{"formula": "Y3PtAu2In3", "sg": "P-62m", "case": "(10-10) surface, 6.6 Å film", "xc": "r2SCAN+SOC", "workfunction [eV]": 3.4}
{"formula": "tetragonal Np2Pt2In (100) surface", "sg": "P4/mbm, #127", "case": "7.6 Å thick film", "xc": "PBEsol", "workfunction [eV]": 3.3}
{"formula": "WMoGe2", "sg": "P-6m2", "case": "(11-20) surface, 6.3 Å film", "xc": "HSE06", "workfunction [eV]": 4.4}
{"formula": "hexagonal Cu3In (0001) surface", "sg": "P63/mmc, #194", "case": "4.3 Å thick film", "xc": "MS-PBEl", "workfunction [eV]": 4.4}
{"formula": "Sr2As", "sg": "I4/mmm", "case": "(100) surface, 4.8 Å film", "xc": "PBEsol+D3(BJ)", "workfunction [eV]": 2.2}
{"formula": "tetragonal Ir4CuGa3 (100) surface", "sg": "I4/mmm, #139", "case": "4.2 Å thick film", "xc": "r²SCAN", "workfunction [eV]": 5.0}
{"formula": "hexagonal La2AuZnSi2 (11-20) surface", "sg": "P-6m2, #187", "case": "4.3 Å thick film", "xc": "HSE06", "workfunction [eV]": 3.2}
{"formula": "tetragonal SrNi4P2 (001) surface", "sg": "P42/mnm, #136", "case": "7.0 Å thick film", "xc": "PBEsol", "workfunction [eV]": 3.7}